Calculated properties

[PBEsol] Y2Pt6B (Fm-3m), on the lattice of Sc2Pt6B: density of states within about 0.2 eV of the Fermi energy = 0.634 states/eV per atom, C11 = 318.1 GPa, C12 = 252.2 GPa, C44 = -77.18 GPa
[revTPSS] Al3 Cu3 Ir2 (P3m1, No. 156): density of states within about 0.2 eV of the Fermi energy = 0.341 states/eV per atom
[r2SCAN-L] Al1 O1 Sc3 (Pm-3m, No. 221), (111) biaxial strain, ε = +1.5%: density of states within about 0.2 eV of the Fermi energy = 0.715 states/eV per atom, strain-induced change in total energy = 4.429 meV/atom, avg. in-plane stress (+ = tension) = 3.286 GPa
[PBEsol] Al4 Ni1 Pt2 (C2/m, No. 12): density of states within about 0.2 eV of the Fermi energy = 0.374 states/eV per atom
[PBEsol+SOC] MoS2 (P42/mnm): density of states within about 0.2 eV of the Fermi energy = 0.635 states/eV per atom
[PBEsol] Au5 Cr3 (Cmmm, No. 65), (001) biaxial strain, ε = +3% (remark: not the ground state): density of states within about 0.2 eV of the Fermi energy = 0.820 states/eV per atom, spin polarization near the Fermi level = 46.85 %, largest atomic spin magnetic moment = 3.601 Bohr magnetons, strain-induced change in total energy = 12.97 meV/atom, avg. in-plane stress (+ = tension) = 3.992 GPa
[HSE12s] NiAs-type niobium monosulfide (P63/mmc, No. 194), at 7.5 GPa: density of states within about 0.2 eV of the Fermi energy = 0.521 states/eV per atom, average electron speed at the Fermi level = 6.813 10⁵ m/s
[LDA] VFe2Al (Fm-3m), +0.5% biaxial strain in the (001) plane: density of states within about 0.2 eV of the Fermi energy = 0.119 states/eV per atom, strain-induced change in total energy = 0.888 meV/atom, avg. in-plane stress (+ = tension) = 2.593 GPa
[optB86b-vdW] Pb1 Si1 Y2 (Amm2, No. 38), in the Y2SiGe lattice: density of states within about 0.2 eV of the Fermi energy = 0.456 states/eV per atom, average electron speed at the Fermi level = 4.883 10⁵ m/s
[HSE06] Ag1 Cu1 Rh4 (Amm2, No. 38), in the Co4AgCu lattice: density of states within about 0.2 eV of the Fermi energy = 0.877 states/eV per atom
[r2SCAN+D3(BJ)] Zr3AlN (Cmcm), +1.5% uniaxial strain along [001]: density of states within about 0.2 eV of the Fermi energy = 0.519 states/eV per atom, strain-induced change in total energy = 2.628 meV/atom, uniaxial normal stress (compression negative) = 3.249 GPa
[vdW-DF-cx] Ni1 Te1 Tl1 (C2/m, No. 12): density of states within about 0.2 eV of the Fermi energy = 0.339 states/eV per atom
[PBEsol] CrNi4 (I4/m) (remark: doubtful): density of states within about 0.2 eV of the Fermi energy = 1.256 states/eV per atom
[SOGGA] Nb5Ni (Cmmm): density of states within about 0.2 eV of the Fermi energy = 1.018 states/eV per atom
[HSE06] Cu2 Ni5 Sn1 (I4/mmm, No. 139): density of states within about 0.2 eV of the Fermi energy = 0.401 states/eV per atom
[rMS-RPBEl] Al2 C2 Cr3 Nb1 (P3m1, No. 156), (0001) biaxial strain, ε = -2% (remark: doubtful: the average over energy may be far from the value at the Fermi level itself, and can even change the other way): density of states within about 0.2 eV of the Fermi energy = 0.613 states/eV per atom
[PBEsol+SOC] Cu3 Ga1 (Fm-3m, No. 225): density of states within about 0.2 eV of the Fermi energy = 0.268 states/eV per atom, average electron speed at the Fermi level = 11.68 10⁵ m/s
[LDA] SnSe (P63/mmc): density of states within about 0.2 eV of the Fermi energy = 0.221 states/eV per atom, average electron speed at the Fermi level = 7.155 10⁵ m/s, ΔE relative to I4/mmm = 12.12 meV/atom
[LDA] CaCoSn2 (P4/nmm), at 6 GPa: density of states within about 0.2 eV of the Fermi energy = 0.700 states/eV per atom
[WC] Al3 Rh4 Sc1 (Pmmm, No. 47), in the ScRh4Ga3 lattice: density of states within about 0.2 eV of the Fermi energy = 0.289 states/eV per atom
[PBEsol] TlTe (I4/mcm), on the lattice of TlSe: density of states within about 0.2 eV of the Fermi energy = 0.218 states/eV per atom
[r2SCAN+SOC] Co1 Cr3 (Pm-3n, No. 223): density of states within about 0.2 eV of the Fermi energy = 0.873 states/eV per atom, largest atomic spin magnetic moment = 1.429 Bohr magnetons, highest atom-resolved orbital moment mL in absolute value = 0.059 Bohr magnetons
[LDA (VWN)] Au3Cu7 (C2/m), +2.4% uniaxial strain along [100]: density of states within about 0.2 eV of the Fermi energy = 0.288 states/eV per atom
[LDA] Y3P2 (R-3m): density of states within about 0.2 eV of the Fermi energy = 0.772 states/eV per atom